Calculated properties

Task: estimate the DFT (PBEsol) result for CdMgSSe (space group Pmn21).
Answer: formation energy from the elements -0.95 eV/atom

Q: What does BEEF-vdW give for Hg7S6Se (space group R3m)?
A: The formation energy from the elements is -0.06 eV/atom.

Task: estimate the rVV10 result for ZrSn2Se6 (space group C2/m).
Answer: formation energy from the elements -0.60 eV/atom

Task: estimate the BEEF-vdW result for ordered ZnSnAs$_{1.5}$Sb$_{0.5}$ (space group C2).
Answer: formation energy from the elements -0.15 eV/atom

Q: What does RPA@PBEsol give for RhAu$_{3}$ (space group Pm$\bar{3}$m) (remark: doubtful: it includes the strain energy of another functional's geometry)?
A: The formation energy from the elements is 0.16 eV/atom.

Task: estimate the r²SCAN+SOC result for BeZnSi2Bi4 (space group I-4).
Answer: formation energy from the elements 0.29 eV/atom

Task: estimate the r²SCAN+SOC result for Hf$_{3}$TaCN$_{3}$ (space group Pmmm).
Answer: formation energy from the elements -1.50 eV/atom

Task: estimate the DFT (r2SCAN) result for PdNiSi$_{2}$ (space group Cm).
Answer: formation energy from the elements -0.26 eV/atom